Calculated properties

Bi1 Nb1 O6 Sn2 (R3), uniaxial [11-20] strain of +1.5% by rev-vdW-DF2 => calculated Eg (direct) 2.518 eV